PBEsol on HSE06 geometries gives Sc on Hf's site next to Y on Hf's site in HfZrO4 (Pc) (polar orthorhombic phase, Hf and Zr in alternate (001) planes, charge -1, spin 1/2, about C1 symmetry, nucleus: O with 1 Sc at 2.05 Å, 1 Zr at 2.14 Å, 1 O at 2.33 Å and 1 Y at 2.43 Å, with the most spin) (remark: this charge is never the stable one) a Fermi contact hyperfine coupling a_iso of ¹⁷O of -28.7 MHz, an anisotropic ¹⁷O hyperfine coupling constant b (A∥ = a + 2b) of -66.8 MHz, a CQ(¹⁷O) of -7.05 MHz and an integrated spin magnetization in the atom's Voronoi volume of 0.447 electrons.

HSE06 hybrid DFT gives a pair made of Ca substituting for Al and Zr substituting for Al in sapphire (Al₂O₃) (charge +2, spin 1, about C1 symmetry, nucleus: O with 3 Al at 1.86 to 1.93 Å, 1 Ca at 2.14 Å and 1 O at 2.14 Å, 2.14 Å from the atom with the most spin) a Fermi contact hyperfine coupling a_iso of ¹⁷O of -33.4 MHz, an anisotropic ¹⁷O hyperfine coupling constant b (A∥ = a + 2b) of -34.1 MHz, a CQ(¹⁷O) of -6.28 MHz, an asymmetry parameter η of 0.27, an integrated spin magnetization in the atom's Voronoi volume of 0.407 electrons and a local s-channel spin population (PAW-sphere projection) of 0.011 electrons.